Calculated properties

Within r2SCAN+rVV10, 4-methylamino-3-penten-2-one adsorbed on α-cristobalite SiO2(101) with 4.9 single silanols per nm² (molecular adsorption, coverage 0.61 nm⁻²) is found to have a minimum H-bond length, surface O-H···O (H···acceptor distance) of 1.60 angstrom, a largest change in C-C bond length on adsorption of 0.014 angstrom, a largest C-O bond length change, adsorbed minus free molecule of 0.013 angstrom and a largest C-N bond length change, adsorbed minus free molecule of -0.012 angstrom.